{"formula": "HfNbNiSi2", "sg": "C2/m", "case": "(010) surface, 7.6 Å film", "xc": "r2SCAN", "calculated band gap [eV]": 0.00}
{"formula": "Ba2CoN2", "sg": "C2/m", "case": "(010) surface, 11.2 Å film", "xc": "r2SCAN", "calculated band gap [eV]": 0.00}
{"formula": "Mg3PtAu2", "sg": "P4/mmm", "case": "(101) surface, 9.1 Å film", "xc": "HSE06", "calculated band gap [eV]": 0.00}
{"formula": "Zr3RhN", "case": "(110) slab, ca. 9 Å thick, in the ordered crystal's own setting, outermost Zr sites occupied by Ti", "xc": "r2SCAN", "calculated band gap [eV]": 0.00}
{"formula": "monoclinic Y2O3", "sg": "C2/m", "measured": "Y2O3 (cubic, Ia-3): band gap 5.6 eV", "xc": "TM", "calculated band gap [eV]": 4.01}
{"formula": "VFePt2", "sg": "Pmmn, No. 59", "case": "(100)-oriented surface, film 6.4 angstroms in thickness", "xc": "PBEsol+DMFT", "calculated band gap [eV]": 0.00}
{"formula": "AgCu4", "sg": "C2/m, No. 12", "case": "(001)-oriented surface, film 8.2 angstroms in thickness", "xc": "r2SCAN", "calculated band gap [eV]": 0.00}
{"formula": "Co5CuAl6", "sg": "Cmmm, No. 65", "xc": "HSE06", "calculated band gap [eV]": 0.00}
{"formula": "Ta4V4Pd", "sg": "Cm, No. 8", "xc": "vdW-DF2", "calculated band gap [eV]": 0.00}
{"formula": "Ti5Ge", "sg": "Cmmm, No. 65", "case": "(100)-oriented surface, film 3.9 angstroms in thickness", "xc": "HISS", "calculated band gap [eV]": 0.00}
{"formula": "TaPt2", "case": "(001) slab, t_film ≈ 8 Å, surface ∥ parent {11-20}_hex", "xc": "HSE03", "calculated band gap [eV]": 0.00}
{"formula": "SrThCl6", "sg": "R-3, No. 148", "case": "(10-10)-oriented surface, film 7.8 angstroms in thickness", "xc": "HSE06", "calculated band gap [eV]": 5.79}
{"formula": "Nb2As3", "sg": "C2/m, No. 12", "xc": "PBEsol", "calculated band gap [eV]": 0.00}
{"formula": "plumboselite (Pb3SeO5)", "sg": "Cmc21", "case": "sheet, 2 layers", "xc": "HISS", "calculated band gap [eV]": 4.23}
{"formula": "CsRu2As2", "sg": "I4/mmm, No. 139", "xc": "r2SCAN", "calculated band gap [eV]": 0.00}
{"formula": "MoVSeTe3", "sg": "C2/m, No. 12", "case": "freestanding sheet, 3-layer slab", "xc": "LDA", "calculated band gap [eV]": 0.00}